[TASK] hexagonal Al3PdRh2Zr3 (P-62m), (10-10) slab, 6.2 Å film: density of states within about 0.2 eV of the Fermi level = 0.838 states/eV per atom
[r2SCAN] orthorhombic Al2As3In2N (Amm2), Cd_In center (next to 2 As and 2 N), 25% Cd: lattice constant a = 4.004 Å, lattice constant b = 7.566 Å, lattice constant c = 11.47 Å, mean distance from the doped site to its 4 nearest neighbours = 2.584 Å, change in volume per atom = -0.209 %
[MACE-MPA-0 (machine-learned potential)] trigonal Ga5InSb6 (P3m1), In_Ga⁰ center (site 1 of 5), 48-atom cell, from the pure elements: defect formation energy = 0.14 eV
[r2SCAN+D3(BJ)-ATM] Cd2Zn2S3Se (P2), Sb substituting for Se, 1 in 4: net spin moment of the cell = 1 μB, largest spin moment on one atom = 0.257 μB